DFT results

Crystal & Symmetry & Method & Volume [Å³ per atom] \\
\hline
Y2TiO2N2 & R3m & r²SCAN & 13.2 \\
PrEuTiO4 & P21/c & r2SCAN+U & 14.1 \\
Hf2NbO6 & P21/c & r²SCAN & 12.2 \\
ordered Zr2Ta0.5Nb0.5N3 & Pm & r²SCAN & 11.5 \\